First-principles data

Rh3CuIn4 in P4/mmm by DFT (PBEsol) (remark: without LO-TO splitting) → highest Γ-point phonon frequency 189 1/cm
rhombohedral HgS$_{2}$Zn in R3m by r2SCAN meta-GGA (remark: without LO-TO splitting) → highest Γ-point phonon frequency 326 1/cm
orthorhombic TaW$_{3}$ in Immm, (001) in-plane biaxial strain of +2%, no out-of-plane cell relaxation by DFT (PBEsol) (remark: without LO-TO splitting) → highest Γ-point phonon frequency 199 1/cm
2H-YCuO2 in P63/mmc, +0.8% uniaxial strain along [0001] by r2SCAN meta-GGA (remark: without LO-TO splitting) → highest Γ-point phonon frequency 723 1/cm
cubic Ba$_{2}$LuO$_{6}$P in Fm$\bar{3}$m by BEEF-vdW (remark: without LO-TO splitting) → highest Γ-point phonon frequency 715 1/cm
RuP4 in P21/c, on the lattice of CdP4 by DFT-LDA (remark: without LO-TO splitting) → highest Γ-point phonon frequency 378 1/cm
monoclinic At$_{3}$Ca$_{5}$P$_{3}$Sr in Cm by DFT (PBEsol) (remark: without LO-TO splitting) → highest Γ-point phonon frequency 265 1/cm
cubic NbV$_{4}$W in F$\bar{4}$3m by MACE-MPA-0 (machine-learned potential) (remark: without LO-TO splitting) → highest Γ-point phonon frequency 262 1/cm
Zn4AuCu in P4/mmm by DFT (PBEsol) (remark: without LO-TO splitting) → highest Γ-point phonon frequency 191 1/cm
cubic Co$_{4}$ScZn in F$\bar{4}$3m by r2SCAN meta-GGA (remark: without LO-TO splitting) → highest Γ-point phonon frequency 354 1/cm
trigonal CsGaHP in P3m1 by PET-MAD-S 1.6 (machine-learned potential) (remark: without LO-TO splitting) → highest Γ-point phonon frequency 1646 1/cm
Hf2Ru3Ni in R-3m by PET-OMat-S (machine-learned potential) (remark: without LO-TO splitting) → highest Γ-point phonon frequency 304 1/cm